First-principles data

Compound & Symmetry & Functional & Calculated band gap [eV] & observed \\
\hline
TaSe2 & R-3m & r²SCAN+rVV10 & 0.00 & TaSe2 (phase not stated): band gap = 0 eV (a metal, no gap) \\